Computed values

## In3AlO6 [R3], neutral In vacancy (site 1 of 3), 40-atom cell
optB88-vdW results
calculated max. energy gap near E_F: 1.762 eV
calculated occupied-unoccupied gap: 0.000 eV

## zincblende SiGe [F4̄3m], neutral Ge self-interstitial, 32-atom supercell
HSE06 results
calculated max. energy gap near E_F: 0.655 eV
calculated occupied-unoccupied gap: 0.655 eV
measured: Si0.5Ge0.5 (alloy, amorphous): optical gap 1.43 eV (film, hydrogenated a-Si,Ge:H, about 50 at.% Ge, magnetron sputtered, Tauc plot)